- LaH₃ [Fm3̄m, cubic], electron transport: r²SCAN with spin–orbit coupling (remark: The undoped crystal's own electrons and holes change the coefficient by 10 μV/K or more up to 10¹⁹ per cm³ at 300 K, up to 10²⁰ at 600 K and up to 10²⁰ at 900 K, and the second set's often at heavier doping and lower temperature too. Those values, of which some even have their sign reversed, hang on the gap, and on giving electrons and holes the same relaxation time. r2SCAN usually makes a gap too narrow. HSE06 gives these bands a gap of 0.21 eV) thermopower at room temperature for a doping level of 1e+18 cm⁻³ -24 μV/K, thermopower at room temperature for a doping level of 1e+19 cm⁻³ -292 μV/K, thermopower at room temperature for a doping level of 1e+20 cm⁻³ -185 μV/K, thermopower at room temperature for a doping level of 1e+21 cm⁻³ -93 μV/K